Calculated properties

Within PBE, a neutral Ga-site vacancy (site 1 of 3) in Ga3AlN2P2 [P3m1, #156] (vs. pure elements, 32 atoms/cell) (remark: doubtful: it includes the strain energy of another functional's geometry) is found to have a formation energy of 1.18 eV.

A neutral Na-site vacancy (site 2 of 2) in NaS [P31m, #157] (36-atom cell, S-rich growth conditions) was studied in MACE-MPA-0 (machine-learned potential), where its formation energy equals 0.33 eV.